Calculated properties

compound; symmetry; case; theory; remark; result; lab value
GeHgSe2; R3m; -; DFT (LDA); -; volume 24.5 Å³ per atom; -
CSe2; Cmce; at 3 GPa; HSE06+D3; without LO-TO splitting; highest zone-center phonon frequency 1333 cm⁻¹; -
Ge2STe3; Cm; -; r²SCAN+D3(BJ); -; lowest optical phonon at the zone centre (negative if imaginary) 48.23 cm⁻¹; -
GaIn3B2As6; P3m1; -; DFT-PBEsol; -; bulk modulus 69 GPa; -
Mg3SSe2; Immm; +2% (001) biaxial strain; DFT-r2SCAN; -; computed band gap 2.58 eV; -
InAgAuNi; I-4m2; -; DFT-HSE06; doubtful: differences from other cells or methods may come from unequal k-meshes, smearings or other settings; lowest optical phonon at the zone centre (negative if imaginary) 102.1 cm⁻¹; -
Si2C3; I-4m2; -; DFT-HSE06; -; computed band gap 2.06 eV; -
monoclinic Y2O3; C2/m; +2.25% uniaxial strain along [100]; DFT-HSE06; -; computed band gap 5.61 eV; unstrained Y2O3 (Ia-3): band gap 5.6 eV (approximate value)